attack of OH⁻ on Si(CH$_{2}$Cl)(CH$_{3}$)$_{2}$-OSiH$_{3}$ (a cluster representing a silylated oxide or low-κ dielectric film) that breaks the Si–O bond in water, 3 additional explicit H₂O, etchant at 1 mol L⁻¹, associative reaction path; ωB97M-V/SMD//B3LYP-D4 (remark: this method missed its lab check); G$_{rel}$ of the reactant complex (RC) at 25 °C, with the infinitely separated reactants set to zero 30.8 kJ mol⁻¹; Gibbs free energy of the first transition state (Si-O bond formation) relative to the separated reactants at 25 °C 63.7 kJ mol⁻¹; ΔG(INT) vs. separated reactants (adduct, 25 °C) 50.0 kJ mol⁻¹; G$_{rel}$(TS2) at 25 °C (Si–O bond rupture, isolated reactants = 0) 56.4 kJ mol⁻¹; free energy of the product complex with respect to the isolated reactants at 25 °C 1.4 kJ mol⁻¹
Ge–Ge bond rupture on NH$_{2}$O⁻ attack in aqueous medium (germanium represented by the cluster GeH$_{2}$(OH)–GeH$_{3}$), 3 additional explicit H₂O, etchant at 1 mol L⁻¹, associative reaction path; r2SCAN-D4/SMD//B3LYP-D4 (remark: this method missed its lab check); G$_{rel}$ of the reactant complex (RC) at 25 °C, with the infinitely separated reactants set to zero 2.5 kJ mol⁻¹; G$_{rel}$ of the 1st intermediate (adduct, T = 25 °C, referenced to separated reactants) 6.6 kJ mol⁻¹; ΔG‡ of TS2 (Ge–Ge scission, 25 °C) measured from the separated reactants 64.9 kJ mol⁻¹; ΔG(separated reactants → Int2) at 25 °C, with the bond cleaved and a new substituent on the central atom 45.6 kJ mol⁻¹; free energy of the third activated complex (H transfer) relative to the sum of the individual reactant free energies at 25 °C 62.7 kJ mol⁻¹; free energy of the product complex with respect to the isolated reactants at 25 °C 6.5 kJ mol⁻¹
the aqueous cleavage of the Ga-N bond of Ga(NH2)2(NH3)-NHGa(NH2)2(NH3) (a cluster model of GaN) by F⁻, 3 further explicit waters, etchant at 1 mol/L, a path on which the metal first binds the new group; ωB97M-V/C-PCM//B3LYP-D4 (remark: this method missed its lab check; includes the metal's uptake of water; the metal may hold too few waters; forms with a further bridge, which can be much lower, were left out); G$_{rel}$ of the reactant complex (RC) at 25 °C, with the infinitely separated reactants set to zero -24.1 kJ mol⁻¹; Gibbs free energy of the first transition state (Ga-F bond formation) relative to the separated reactants at 25 °C 13.9 kJ mol⁻¹; Gibbs free energy change from the separated reactants to the bond-intact intermediate bearing a new non-water ligand on the metal center at 25 °C 8.7 kJ mol⁻¹; G$_{rel}$(TS2) at 25 °C (Ga–N bond rupture, isolated reactants = 0) 29.2 kJ mol⁻¹; free energy of the product complex with respect to the isolated reactants at 25 °C -0.2 kJ mol⁻¹
scission by aqueous OH⁻ of the Ti–N bond in a TiF$_{3}$-NH$_{2}$ cluster modeling the oxidized surface of titanium nitride, 3 extra explicit H2O, [etchant] = 1 M, hydrolysis pathway; r2SCAN-D4/SMD//B3LYP-D4 (remark: this method missed its lab check; includes the metal's uptake of water; the metal may hold too few waters); G$_{rel}$ of the reactant complex (RC) at 25 °C, with the infinitely separated reactants set to zero -150.6 kJ mol⁻¹; Gibbs free energy of activation for Ti–N bond cleavage at 25 °C relative to the separated reactants -122.1 kJ mol⁻¹; free energy of the product complex with respect to the isolated reactants at 25 °C -148.3 kJ mol⁻¹
Si-Ge bond breaking by F⁻(aq) in SiGe modeled as a Si(OH)F$_{2}$-GeH$_{3}$ cluster, 3 additional explicit H₂O, etchant at 1 mol L⁻¹, associative reaction path; PBE0-D3(BJ)/SMD//B3LYP-D4 (remark: this method missed its lab check); G$_{rel}$ of the reactant complex (RC) at 25 °C, with the infinitely separated reactants set to zero 11.7 kJ mol⁻¹; G$_{rel}$ of the 1st intermediate (adduct, T = 25 °C, referenced to separated reactants) -6.3 kJ mol⁻¹; G$_{rel}$(TS2) at 25 °C (Si–Ge bond rupture, isolated reactants = 0) 44.3 kJ mol⁻¹; ΔG(separated reactants → Int2) at 25 °C, with the bond cleaved and a new substituent on the central atom 23.7 kJ mol⁻¹; INT3 free energy at 25 °C referenced to infinitely separated reactants (after bond scission, with a new group on the reaction center) 33.7 kJ mol⁻¹; free energy of the product complex with respect to the isolated reactants at 25 °C -88.7 kJ mol⁻¹
aqueous cleavage of the Si-As bond of SiH2(OH)-AsH2 (a cluster model of arsenic-doped silicon) by OH⁻ with N(CH3)4⁺, extra explicit H2O: 3, etchant: 1 mol/L, preassociated, mechanism: associative; PBE0-D3(BJ)/SMD//B3LYP-D4 (remark: this method missed its lab check); G$_{rel}$ of the reactant complex (RC) at 25 °C, with the infinitely separated reactants set to zero -23.8 kJ mol⁻¹; Gibbs free energy of the first transition state (Si-O bond formation and H transfer) relative to the separated reactants at 25 °C 36.5 kJ mol⁻¹; G$_{rel}$ of the 1st intermediate (adduct, T = 25 °C, referenced to separated reactants) -4.3 kJ mol⁻¹; ΔG(separated reactants → Int2) at 25 °C, with the bond cleaved and a new substituent on the central atom -41.4 kJ mol⁻¹; free energy of the third activated complex (H transfer) relative to the sum of the individual reactant free energies at 25 °C -30.7 kJ mol⁻¹; free energy of the product complex with respect to the isolated reactants at 25 °C -67.0 kJ mol⁻¹
aqueous Si-Si bond oxidation reaction SiH(SiH$_{3}$)$_{2}$-SiH$_{3}$ + H$_{2}$O$_{2}$ (cluster model of silicon), extra explicit H2O: 4, etchant: 1 mol/L, reaction type: multistep oxidation; PBE0-D3(BJ)/SMD//B3LYP-D4 (remark: this method missed its lab check); G$_{rel}$ of the reactant complex (RC) at 25 °C, with the infinitely separated reactants set to zero 31.7 kJ mol⁻¹; ΔG(INT) vs. separated reactants (bond intact, 25 °C) 96.1 kJ mol⁻¹; Gibbs free energy of TS2 (Si–O bond formation, Si–Si and O–O bond cleavage, 2 H transfers) relative to the separated reactants at 25 °C 120.0 kJ mol⁻¹; free energy of the product complex with respect to the isolated reactants at 25 °C -429.0 kJ mol⁻¹
hydrolysis of the Mo–O bond in the MoO$_{3}$ cluster model MoO$_{2}$(OH)-OMoO$_{2}$OH by H2O in aqueous solution, neat H₂O, hydrolytic route, 4 added explicit H₂O; ωB97M-V/SMD//B3LYP-D4 (remark: this method missed its lab check; includes the metal's uptake of water; the metal may hold too few waters; forms with a further bridge, which can be much lower, were left out); G$_{rel}$ of the reactant complex (RC) at 25 °C, with the infinitely separated reactants set to zero -6.9 kJ mol⁻¹; Gibbs free energy of activation for Mo–O bond cleavage at 25 °C relative to the separated reactants 22.8 kJ mol⁻¹; free energy of the product complex with respect to the isolated reactants at 25 °C 10.2 kJ mol⁻¹
the aqueous cleavage of the Si-Cl bond of Si(SiH3)3-Cl (a cluster model of silicon after a halogen's etch) by HF, 4 further explicit waters, etchant at 1 mol/L, associative path; r2SCAN-D4/SMD//B3LYP-D4 (remark: this method missed its lab check); G$_{rel}$ of the reactant complex (RC) at 25 °C, with the infinitely separated reactants set to zero 25.0 kJ mol⁻¹; Gibbs free energy of the first transition state (Si-F bond formation and H transfer) relative to the separated reactants at 25 °C 31.9 kJ mol⁻¹; ΔG(INT) vs. separated reactants (adduct, 25 °C) 11.2 kJ mol⁻¹; G$_{rel}$(TS2) at 25 °C (Si–Cl bond rupture, isolated reactants = 0) 38.3 kJ mol⁻¹; free energy of the product complex with respect to the isolated reactants at 25 °C -8.8 kJ mol⁻¹
rupture of the Si–O linkage of Si(CH$_{2}$Cl)(CH$_{3}$)$_{2}$–OSiH$_{3}$ by aqueous F⁻, as a cluster model of a silylated oxide or low-k film, 3 additional explicit H₂O, etchant at 1 mol L⁻¹, associative reaction path; PBE0-D3(BJ)/SMD//B3LYP-D4 (remark: this method missed its lab check); G$_{rel}$ of the reactant complex (RC) at 25 °C, with the infinitely separated reactants set to zero 34.2 kJ mol⁻¹; Gibbs free energy of the first transition state (Si-F bond formation) relative to the separated reactants at 25 °C 89.4 kJ mol⁻¹; ΔG(INT) vs. separated reactants (adduct, 25 °C) 77.5 kJ mol⁻¹; G$_{rel}$(TS2) at 25 °C (Si–O bond rupture, isolated reactants = 0) 87.5 kJ mol⁻¹; free energy of the product complex with respect to the isolated reactants at 25 °C 64.5 kJ mol⁻¹
the aqueous cleavage of the Si-O bond of Si(OSiH3)2(CH3)-OSiH3 (a cluster model of a low-k organosilicate) by water (helped by acetic acid), 3 further explicit waters, etchant at 1 mol/L, associative path; ωB97M-V/C-PCM//B3LYP-D4 (remark: this method missed its lab check); G$_{rel}$ of the reactant complex (RC) at 25 °C, with the infinitely separated reactants set to zero 34.3 kJ mol⁻¹; ΔG(INT) vs. separated reactants (adduct, 25 °C) 79.7 kJ mol⁻¹; Gibbs energy change from the separated reactants to transition state 2 (Si–O bond scission accompanied by 2 hydrogen transfers) at 25 °C 97.9 kJ mol⁻¹; free energy of the product complex with respect to the isolated reactants at 25 °C 39.1 kJ mol⁻¹
peroxyacetic acid oxidation of the Si-Si bond in SiF$_{3}$-Si(SiH$_{3}$)$_{2}$GeH$_{3}$, a cluster model of SiGe, in water, extra explicit H2O: 3, etchant: 1 mol/L, reaction type: multistep oxidation; ωB97M-V/C-PCM//B3LYP-D4 (remark: this method missed its lab check); G$_{rel}$ of the reactant complex (RC) at 25 °C, with the infinitely separated reactants set to zero 30.8 kJ mol⁻¹; Gibbs free energy of the first transition state (Si-O bond formation and H transfer) relative to the separated reactants at 25 °C 43.7 kJ mol⁻¹; ΔG(INT) vs. separated reactants (adduct, 25 °C) 36.9 kJ mol⁻¹; G(TS2) − G(separated reactants) for Si–O bond making, Si–Si and O–O bond breaking and H transfer at 25 °C 53.5 kJ mol⁻¹; free energy of the product complex with respect to the isolated reactants at 25 °C -467.0 kJ mol⁻¹